Compound, Symmetry, System, Theory, Valence band maximum below the vacuum level [eV]
AlInPSb(11-20) surface, "R3m, no. 160", d_slab = 4.3 Å, r2SCAN, 5.55
indium(II) telluride, -, 2D sheet, PBEsol, 5.31
AlGa₂As₃(100) surface, "I-4m2, no. 119", d_slab = 4.1 Å, PBE, 5.38
hexagonal La2O3, P-3m1, "(0001) surface, 6.2 Å film", PBE+D3(BJ), 5.59